Computed values

C49-TiSi2(100) surface, film thickness 8.9 Å
functional: SevenNet-0 (machine-learned potential)
γ_surf: 1.51 J/m2

intermetallic TaCu(11-20) surface (P-6m2, No. 187), film thickness 5.6 Å
functional: EAM (force field)
γ_surf: 2.11 J/m2

bronze-phase TiO2(001) surface, film thickness 18.8 Å
functional: PW91
remark: doubtful: it includes the strain energy of another functional's geometry
γ_surf: 0.45 J/m2
expt.: TiO2 (rutile, P42/mnm): mean surface energy = 2.2 J/m² (surface enthalpy)

tungsten molybdenum carbide WMoC (P21212, No. 18), (001)-oriented surface, film thickness 18.1 Å
functional: DFT-PBEsol
γ_surf: 3.62 J/m2